| compound | theory | remark | result |
|---|---|---|---|
| isolated Au adatom on Cu(111) under 1.5% biaxial compressive strain | GGA-PBEsol | not checked against measurements | hopping diffusion barrier E_hop along the lowest-barrier direction 0.053 eV |
| lone cobalt adatom on a pseudomorphic Ru monolayer film on Pt(111) | r2SCAN+rVV10 | not checked against measurements; the slab's magnetism may be an artefact; the added element's arrangement is assumed | hopping diffusion barrier E_hop along the lowest-barrier direction 0.123 eV |
| a single Cl adatom on Ag(110) | r2SCAN+rVV10 | this method missed its lab check on barriers | hopping diffusion barrier E_hop along the lowest-barrier direction 0.018 eV; ΔE_hop, second easiest direction 0.032 eV |
| lone cobalt adatom on a pseudomorphic Ru monolayer film on Mo(110) | GGA-PBEsol | not checked against measurements; the adatom is partly embedded, or the surface buckles under it; probably depends on the cell's size; the added element's arrangement is assumed | hopping diffusion barrier E_hop along the lowest-barrier direction 0.441 eV; energy barrier for the exchange mechanism with a surface atom 0.551 eV |